DFT results

optB88-vdW on rev-vdW-DF2 geometries run on clean AlN(10-10) surface, ordered monolayer of the phosphonic acid C18H39O3P (R-PO(OH)2 → RPO3H* + H*, R = octadecyl, H* on a surface anion), molecules packed at 3.24 per nm², 1 to a cell (remark: this kind of calculation missed its lab check; such changes were mostly too negative; protons moved, so the layer isn't quite the equation's product) finished: coating-induced vacuum level shift without band bending = 0.71 eV
optB88-vdW on rev-vdW-DF2 geometries run on clean TiO₂ anatase (101), ordered monolayer of the carboxylic acid C12H24O3 (R-COOH → RCOO* + H*, R = 11-hydroxyundecyl, H* on a surface anion), molecules packed at 5.17 per nm², 2 to a cell (remark: this kind of calculation missed its lab check; such changes were mostly too negative) finished: coating-induced vacuum level shift without band bending = -0.09 eV
optB88-vdW on rev-vdW-DF2 geometries run on adsorbate-free Ir(111) surface, ordered monolayer of the carboxylic acid C7HF5O2 (R-COOH → RCOO* + ½ H2, R = pentafluorophenyl), molecules packed at 2.62 per nm², 1 to a cell (remark: this kind of calculation missed its lab check; such changes were mostly too negative; noisy by about 0.05 eV) finished: ΔΦ = -0.41 eV
rev-vdW-DF2 run on adsorbate-free Ni(111) surface, ordered monolayer of the alkyne C10H18 (R-C≡CH → RCC* + ½ H2, R = octyl), molecules packed at 3.85 per nm², 1 to a cell (remark: this kind of calculation missed its lab check; such changes were mostly too negative) finished: ΔΦ = -1.42 eV
rev-vdW-DF2 run on clean RuAl(110) surface, ordered monolayer of the phosphonic acid C18H39O3P (R-PO(OH)2 → RPO3H* + ½ H2, R = octadecyl), molecules packed at 3.99 per nm², 1 to a cell (remark: this kind of calculation missed its lab check; r2SCAN+rVV10's magnetism here may be an artefact; such changes were mostly too negative) finished: ΔΦ = -1.23 eV
BEEF-vdW on rev-vdW-DF2 geometries run on hydroxylated α-Al2O3(1-102), with 4.1 terminal OH and 4.1 bridging OH per nm², ordered monolayer of the silanetriol C18H40O3Si (O-H* + R-Si(OH)3 → O-Si(OH)2R* + H2O, R = octadecyl), 4.11 molecules per nm², 1 per cell (remark: this kind of calculation missed its lab check; such changes were mostly too negative; the silanes aren't cross-linked) finished: coating-induced vacuum level shift without band bending = -0.15 eV
rev-vdW-DF2 run on adsorbate-free Cu(110) surface, ordered monolayer of the carboxylic acid C9H18O2 (R-COOH → RCOO* + ½ H2, R = octyl), molecules packed at 3.72 per nm², 1 to a cell (remark: this kind of calculation missed its lab check; such changes were mostly too negative; a thicker slab binds a little more weakly) finished: ΔΦ = -0.31 eV
r2SCAN+rVV10 on rev-vdW-DF2 geometries run on bare Al(111), ordered monolayer of the carboxylic acid C13H26O2 (R-COOH → RCOO* + ½ H2, R = dodecyl), 4.15 molecules per nm², 2 per cell (remark: this kind of calculation missed its lab check; such changes were mostly too negative; a thicker slab binds a little more weakly) finished: ΔΦ = -1.72 eV
optB88-vdW on rev-vdW-DF2 geometries run on adsorbate-free Ta(110) surface, ordered monolayer of the carboxylic acid C12H22O2 (R-COOH → RCOO* + ½ H2, R = undec-10-enyl), molecules packed at 3.72 per nm², 2 to a cell (remark: this kind of calculation missed its lab check; such changes were mostly too negative; noisy by about 0.05 eV; a carboxylate has bent over, and binds through its carbon too) finished: ΔΦ = -1.06 eV
r2SCAN+rVV10 on rev-vdW-DF2 geometries run on 4H-SiC(0001), with one OH on each top Si atom, ordered monolayer of the aminosilane C15H36N2Si (O-H* + R-SiMe2(NMe2) → O-SiMe2R* + HNMe2, R = 11-aminoundecyl), molecules packed at 2.04 per nm², 1 to a cell (remark: this kind of calculation missed its lab check; on the hexagonally stacked one of this polytype's two terraces; such changes were mostly too negative; the uncoated slab has two close forms, which differ in work function) finished: coating-induced vacuum level shift without band bending = -0.20 eV
BEEF-vdW on rev-vdW-DF2 geometries run on adsorbate-free Pt(111) surface, ordered monolayer of the carboxylic acid C12H24O3 (R-COOH → RCOO* + ½ H2, R = 11-hydroxyundecyl), molecules packed at 4.28 per nm², 2 to a cell (remark: this kind of calculation missed its lab check; such changes were mostly too negative) finished: ΔΦ = -2.27 eV
BEEF-vdW on rev-vdW-DF2 geometries run on bare monoclinic HfO2(001), ordered monolayer of the phosphonic acid C6H6F9O3P (R-PO(OH)2 → RPO3H* + H*, R = 1H,1H,2H,2H-perfluorohexyl, H* on a surface anion), 2.53 molecules per nm², 2 per cell (remark: this kind of calculation missed its lab check; such changes were mostly too negative; the surface may rebuild to a lower form; protons moved, so the layer isn't quite the equation's product; includes a rearrangement of the surface) finished: coating-induced vacuum level shift without band bending = -1.01 eV
r2SCAN+rVV10 on rev-vdW-DF2 geometries run on bare tetragonal SrTiO3(001), SrO-ended, ordered monolayer of the sulfonic acid C8H18O3S (R-SO3H → RSO3* + H*, R = octyl, H* on a surface anion), molecules packed at 2.2 per nm², 2 to a cell (remark: this kind of calculation missed its lab check; such changes were mostly too negative) finished: coating-induced vacuum level shift without band bending = 1.37 eV
r2SCAN+rVV10 on rev-vdW-DF2 geometries run on pristine (10-10) surface of wurtzite ZnO, ordered monolayer of the carboxylic acid C7H6O2 (R-COOH → RCOO* + H*, R = phenyl, H* on a surface anion), molecules packed at 3.98 per nm², 2 to a cell (remark: this kind of calculation missed its lab check; such changes were mostly too negative) finished: coating-induced vacuum level shift without band bending = -0.71 eV
BEEF-vdW on rev-vdW-DF2 geometries run on adsorbate-free Ru(10-10) surface, ordered monolayer of the carboxylic acid C9H18O2 (R-COOH → RCOO* + ½ H2, R = octyl), molecules packed at 3.49 per nm², 2 to a cell (remark: this kind of calculation missed its lab check; such changes were mostly too negative) finished: ΔΦ = -1.06 eV
rev-vdW-DF2 run on bare GaN(10-10), ordered monolayer of the phosphonic acid C6H7O3P (R-PO(OH)2 → RPO3H* + H*, R = phenyl, H* on a surface anion), 2.43 molecules per nm², 2 per cell (remark: this kind of calculation missed its lab check; such changes were mostly too negative; protons moved, so the layer isn't quite the equation's product) finished: coating-induced vacuum level shift without band bending = 0.46 eV